Simulation summary

Compound, Space group, Functional, Result
interface between NiAl(110) and Ca-ended orthorhombic perovskite-type CaTiO3(010), -, r²SCAN+rVV10 with HSE06 band edges, n-type SBH 0.440 eV
tetragonal Ca4As2O, No. 122, an estimate of the branch point (r²SCAN+rVV10), branch-point energy E_BP above the valence-band edge 0.80 eV
"Pm-3m CsPbF3(100) on Fd-3m Si(100), fit 2", -, r²SCAN+rVV10, work of separation (WoS) 0.587 J m⁻²; minimum interfacial distance 1.68 Å; interfacial dipole shift -2.40 eV
Au(111) deposited on trigonal La2O3(0001), -, r²SCAN+rVV10, minimum interfacial distance 2.40 Å; interfacial dipole shift 1.17 eV